| crystal | space group | theory | enthalpy of formation [eV per atom] | measured |
|---|---|---|---|---|
| GdIrO3 | Imma | DFT (r2SCAN) | -2.15 | - |
| Ba2GeO3 | Pnma | DFT (r2SCAN) | -2.53 | - |
| Fe2SeS2 | P1 | r2SCAN+rVV10 | -0.39 | - |
| ThCu5Sb3 | Pm | r2SCAN+rVV10 | -0.28 | - |
| Zn3ScN3 | Pnma | DFT (r2SCAN) | -0.54 | - |
| Cr3Pt4Ga | Cmmm | DFT (r2SCAN) | -0.53 | - |
| Cu3HgMnSbO6 | C2 | r2SCAN+U | -1.11 | - |
| CrRhSn2 | R-3m | DFT (r2SCAN) | -0.27 | - |
| LuScRuAu | P4/nmm | DFT-PBEsol | -0.70 | - |
| Ba2YO4 | I4/mmm | DFT (r2SCAN) | -2.92 | - |
| Ta5Si6 | P4/mbm | DFT (r2SCAN) | -0.36 | - |
| NbP2Se7 | C2/m | r2SCAN+rVV10 | -0.36 | - |
| Ca4NiIr3O14 | R-3m | DFT (r2SCAN) | -1.77 | - |
| HgWI6 | P-1 | r2SCAN+rVV10 | -0.18 | - |
| Mg3Nb4CrC8 | R-3m | DFT-PBEsol | 0.05 | - |
| SnTaO3 | C2 | DFT (r2SCAN) | -2.36 | - |
| MnAl3Ge | R-3m | DFT (r2SCAN) | 0.00 | - |
| TbSn3Bi5 | P3m1 | r2SCAN+rVV10 | -0.14 | - |
| Ti5BAs3 | P6_3/mcm | DFT (r2SCAN) | -1.00 | - |
| La3O4 | R-3m | DFT (r2SCAN) | -3.47 | - |
| Ru2P | Fm-3m | DFT (r2SCAN) | -0.36 | - |
| tetragonal CsN3 | - | DFT (r2SCAN) | -0.19 | formation enthalpy = -9.92 kJ/mol |
| Mn3RuSi4 | R3 | DFT (r2SCAN) | -0.42 | - |
| BaSc2Sn3 | I4/mmm | DFT (r2SCAN) | -0.52 | - |
| CaAl4As4S | P3m1 | DFT (r2SCAN) | -0.96 | - |
| PtHfTeSe6 | P-3m1 | r2SCAN+rVV10 | -0.65 | - |
| SrAu4S3 | R-3c | r2SCAN+rVV10 | -0.63 | - |
| BaIrTe3 | P4/nmm | DFT (r2SCAN) | -0.72 | - |
| Bi2Sb | P-3m1 | r2SCAN+rVV10 | 0.00 | - |
| Sr2ZrSe4 | P6_3/mmc | DFT (r2SCAN) | -1.84 | - |
| Sb2Si3S6 | P-1 | r2SCAN+rVV10 | -0.58 | - |
| Cu3ScO6 | P6_3mc | DFT (r2SCAN) | -1.38 | - |